According to r²SCAN+D3(BJ)-ATM, a neutral As interstitial in In3GaAs4 (Pm) (32-atom cell) has a net spin magnetization integrated over the cell of 1 Bohr magnetons and a maximum site-projected spin moment of 0.274 Bohr magnetons. At the DFT (r2SCAN) level, Mn substituting for Ag (site 1 of 2) in BeAg2SiSe4 (I-4) (6.25% Mn) (remark: doubtful: the moment doesn't fit the electron count, so bands are partly filled on this k-mesh) shows a net spin magnetization integrated over the cell of 4.25 Bohr magnetons and a maximum site-projected spin moment of 4.086 Bohr magnetons. At the r²SCAN+D3(BJ) level, a neutral missing In atom (v_In) (site 3 of 5) in trigonal In5GaP4Sb2 (P3m1) (36-atom host supercell) (remark: doubtful) shows a net spin magnetization integrated over the cell of 0.333 Bohr magnetons and a maximum site-projected spin moment of 0.037 Bohr magnetons. According to DFT (LDA), a substitutional As impurity at the Se site (As_Se) (site 1 of 5) in triclinic HfSSe (P1) (substituted fraction x = 1/10) (remark: doubtful) has a net spin magnetization integrated over the cell of 0.001 Bohr magnetons and a maximum site-projected spin moment of 0.000 Bohr magnetons. At the DFT (LDA) level, a substitutional Br impurity at the S site (Br_S) in ullmannite-type IrSbS (substituted fraction x = 1/8) (remark: doubtful) shows a net spin magnetization integrated over the cell of 0.000 Bohr magnetons and a maximum site-projected spin moment of 0.000 Bohr magnetons. According to r²SCAN+D3(BJ)-ATM, a substitutional vanadium impurity at the Te site in gamma-tellurium dioxide (P212121) (substituted fraction x = 1/8) has a net spin magnetization integrated over the cell of 1 Bohr magnetons and a maximum site-projected spin moment of 0.749 Bohr magnetons. At the AM05 level, W substituting for Cu in CuPN2 (I-42d) (1 in 8) (remark: doubtful) shows a net spin magnetization integrated over the cell of 0.094 Bohr magnetons and a maximum site-projected spin moment of 0.067 Bohr magnetons. At the DFT (LDA) level, a neutral Si vacancy (site 1 of 5) in GeSi5 (Cc) (72-atom cell) (remark: doubtful: the moment doesn't fit the electron count, so bands are partly filled on this k-mesh) shows a net spin magnetization integrated over the cell of 0.504 Bohr magnetons and a maximum site-projected spin moment of 0.203 Bohr magnetons.